Q: What does HSE06 hybrid DFT give for Bi₁₄O₁₆(SO₂)(SO₄)₄ (C2, no. 5)?
A: The calculated least direct gap is 2.20 eV, the calculated band gap with spin-orbit coupling is 1.63 eV and the calculated least direct gap with spin-orbit coupling is 1.74 eV.

Task: estimate the r2SCAN+rVV10 result for Sr2ZnP2 (Cmc21).
Answer: bulk modulus 52 GPa

Q: What does r2SCAN meta-GGA give for the Sc-Mg-Zr compound Sc₂Mg₃Zr (P4/mmm, no. 123)?
A: The quadrupole coupling size (Zr) is 8.25 MHz and the highest NQR line (Zr) is 2.47 MHz.

Q: What does r2SCAN+rVV10 give for the 189Os Mössbauer spectrum of SrY6OsBr12 (R-3)?
A: The isomer shift against a source of ¹⁸⁹Ir (Os) is -3.03 mm/s.

Q: What does r2SCAN meta-GGA give for ScHfP₂ (scandium hafnium phosphide) (I4₁/amd, no. 141)?
A: The nearest neighbours (Hf–P) is 2.63 Å and the nearest neighbours (Sc–P) is 2.63 Å.

Q: What does r2SCAN meta-GGA give for Mg₂Ir₅CuB₂ (magnesium iridium copper boride) (P4/mbm, no. 127)?
A: The mean Bader basin volume (Mg) is 5.0 Å³, the mean Bader basin volume (Ir) is 18.9 Å³, the mean Bader basin volume (Cu) is 10.1 Å³ and the mean Bader basin volume (B) is 6.2 Å³.

Q: What does r2SCAN+rVV10 give for Rb₂GeBr₅Cl (I4mm, no. 107)?
A: The electrons per atom (filled shells, Rb 4p) is 6.0, the band centre from the valence band top (filled shells, Rb 4p) is -9.31 eV, the electrons per atom (filled shells, Ge 4s) is 1.2, the band centre from the valence band top (filled shells, Ge 4s) is -8.97 eV, the electrons per atom (filled shells, Ge 4p) is 2.1 and the electrons per atom (filled shells, Br 4p) is 5.4.

Task: estimate the r2SCAN meta-GGA result for the Y-Cu-Zn compound YCu₂Zn₂ (P4/nmm, no. 129).
Answer: width of hyperbolic range 0.00 eV and mean interband ε2 from 800 to 2500 nm 37

Q: What does r2SCAN meta-GGA give for Bi(TeO₃)F (Pca2₁, no. 29)?
A: The bulk modulus is 60 GPa.

Q: What does r2SCAN+rVV10 give for NiSe₄S₂Br₂ (P-1, no. 2)?
A: The electrons per atom (filled shells, Ni 3d) is 8.8, the band centre from the valence band top (filled shells, Ni 3d) is -1.30 eV, the electrons per atom (filled shells, Se 4p) is 3.9, the electrons per atom (filled shells, S 3p) is 4.2, the electrons per atom (filled shells, Br 4p) is 5.4 and the band centre from the valence band top (filled shells, Br 4p) is -2.73 eV.

Task: estimate the r2SCAN meta-GGA result for CeCoGe (cerium cobalt germanide) (P4/nmm, no. 129).
Answer: mean Bader basin volume (Ce) 22.9 Å³, mean Bader basin volume (Co) 13.4 Å³ and mean Bader basin volume (Ge) 22.4 Å³

Task: estimate the r2SCAN meta-GGA result for the Sc-Mg-Ni compound Sc₅MgNi₄ (P4/mmm, no. 123).
Answer: field gradient Vzz (Mg) -0.76 ×10²¹ V/m², field gradient's asymmetry (Mg) 0.00, quadrupole coupling size (Mg) 3.67 MHz and highest NQR line (Mg) 1.10 MHz